compound & system & method & remark & spacing between the facing atomic planes of layers 1 and 2 (from the bottom) [Å] & spacing between the facing atomic planes of layers 2 and 3 (from the bottom) [Å] \\
\hline
three-layer WS2/MoS2/WS2 vdW heterostack with stacking order AbA-BcB-CaC (lowest layer first) & stacking listed bottom to top, anions in uppercase, layers strained to a common in-plane lattice constant & r2SCAN+rVV10 & not checked against measurements & 3.116 & 3.122 \\